## Cd + Pt system (two neutral atoms in free space), state: lowest found, energy reference: free atoms
scalar-relativistic Hartree-Fock results
remark: not checked against measurements
pair potential V(r) at r = 0.4 Å: 8275.3 eV
pair potential V(r) at r = 0.45 Å: 5747.6 eV
pair potential V(r) at r = 0.5 Å: 4119.2 eV
pair potential V(r) at r = 0.6 Å: 2269.7 eV
pair potential V(r) at r = 0.7 Å: 1304.7 eV
pair potential V(r) at r = 0.8 Å: 766.3 eV

## He + Ag system (two neutral atoms in free space), state: lowest found, energy reference: free atoms
scalar-relativistic LDA results
remark: not checked against measurements
pair potential V(r) at r = 0.07 Å: 10979.1 eV
pair potential V(r) at r = 0.1 Å: 6373.1 eV
pair potential V(r) at r = 0.125 Å: 4395.0 eV
pair potential V(r) at r = 0.15 Å: 3188.1 eV
pair potential V(r) at r = 0.2 Å: 1879.6 eV
pair potential V(r) at r = 0.25 Å: 1220.9 eV

## Al + Sb system (two neutral atoms in free space), state: lowest found, energy reference: free atoms
scalar-relativistic MP2 results
remark: not checked against measurements
pair potential V(r) at r = 1.2 Å: 47.10 eV
pair potential V(r) at r = 1.3 Å: 31.76 eV
pair potential V(r) at r = 1.4 Å: 21.38 eV
pair potential V(r) at r = 1.5 Å: 14.15 eV
pair potential V(r) at r = 1.6 Å: 9.021 eV
pair potential V(r) at r = 1.8 Å: 2.852 eV

## Be + Ga system (two neutral atoms in free space), state: lowest found, energy reference: free atoms
scalar-relativistic CCSD(T) results
remark: not checked against measurements
pair potential V(r) at r = 0.1 Å: 8753.8 eV
pair potential V(r) at r = 0.125 Å: 6090.3 eV
pair potential V(r) at r = 0.15 Å: 4421.5 eV
pair potential V(r) at r = 0.2 Å: 2515.8 eV
pair potential V(r) at r = 0.25 Å: 1547.3 eV
pair potential V(r) at r = 0.3 Å: 1017.9 eV

## an isolated pair of neutral P and Pb atoms, lowest electronic state found, relative to the separate atoms
scalar-relativistic ωB97M-V results
remark: not checked against measurements
pair potential V(r) at r = 0.3 Å: 7294.5 eV
pair potential V(r) at r = 0.35 Å: 4932.4 eV
pair potential V(r) at r = 0.4 Å: 3444.6 eV
pair potential V(r) at r = 0.45 Å: 2458.1 eV
pair potential V(r) at r = 0.5 Å: 1793.2 eV
pair potential V(r) at r = 0.6 Å: 1018.7 eV

## Br + La system (two neutral atoms in free space), state: lowest found, energy reference: free atoms
scalar-relativistic Hartree-Fock results
remark: not checked against measurements
pair potential V(r) at r = 0.3 Å: 11410.9 eV
pair potential V(r) at r = 0.35 Å: 7756.7 eV
pair potential V(r) at r = 0.4 Å: 5310.1 eV
pair potential V(r) at r = 0.45 Å: 3765.4 eV
pair potential V(r) at r = 0.5 Å: 2768.7 eV
pair potential V(r) at r = 0.6 Å: 1604.5 eV

## Si + Hf system (two neutral atoms in free space), state: lowest found, energy reference: free atoms
scalar-relativistic ωB97M-V results
remark: not checked against measurements; lacks spin-orbit coupling, which matters here
pair potential V(r) at r = 0.9 Å: 184.2 eV
pair potential V(r) at r = 1 Å: 118.1 eV
pair potential V(r) at r = 1.1 Å: 75.68 eV
pair potential V(r) at r = 1.2 Å: 48.34 eV
pair potential V(r) at r = 1.3 Å: 30.77 eV
pair potential V(r) at r = 1.4 Å: 19.44 eV

## P + Mo system (two neutral atoms in free space), state: lowest found, energy reference: free atoms
scalar-relativistic MP2 results
remark: not checked against measurements
pair potential V(r) at r = 0.5 Å: 1188.8 eV
pair potential V(r) at r = 0.6 Å: 678.5 eV
pair potential V(r) at r = 0.7 Å: 419.0 eV
pair potential V(r) at r = 0.8 Å: 268.0 eV
pair potential V(r) at r = 0.9 Å: 171.4 eV
pair potential V(r) at r = 1 Å: 108.0 eV

## an isolated pair of neutral N and Xe atoms, lowest electronic state found, relative to the separate atoms
scalar-relativistic MP2 results
remark: not checked against measurements
pair potential V(r) at r = 1.1 Å: 46.83 eV
pair potential V(r) at r = 1.2 Å: 29.30 eV
pair potential V(r) at r = 1.3 Å: 18.39 eV
pair potential V(r) at r = 1.4 Å: 11.70 eV
pair potential V(r) at r = 1.5 Å: 7.642 eV
pair potential V(r) at r = 1.6 Å: 5.206 eV

## Ni + W system (two neutral atoms in free space), state: lowest found, energy reference: free atoms
scalar-relativistic Hartree-Fock results
remark: not checked against measurements
pair potential V(r) at r = 0.35 Å: 7394.8 eV
pair potential V(r) at r = 0.4 Å: 4975.2 eV
pair potential V(r) at r = 0.45 Å: 3466.4 eV
pair potential V(r) at r = 0.5 Å: 2482.8 eV
pair potential V(r) at r = 0.6 Å: 1330.1 eV
pair potential V(r) at r = 0.7 Å: 718.7 eV

## an isolated pair of neutral Kr and Rh atoms, lowest electronic state found, relative to the separate atoms
scalar-relativistic r²SCAN results
remark: not checked against measurements
pair potential V(r) at r = 0.7 Å: 787.1 eV
pair potential V(r) at r = 0.8 Å: 487.9 eV
pair potential V(r) at r = 0.9 Å: 302.9 eV
pair potential V(r) at r = 1 Å: 187.6 eV
pair potential V(r) at r = 1.1 Å: 117.7 eV
pair potential V(r) at r = 1.2 Å: 74.80 eV

## Ca + Sr system (two neutral atoms in free space), state: lowest found, energy reference: free atoms
scalar-relativistic CCSD(T) results
remark: not checked against measurements
pair potential V(r) at r = 4 Å: -0.010 eV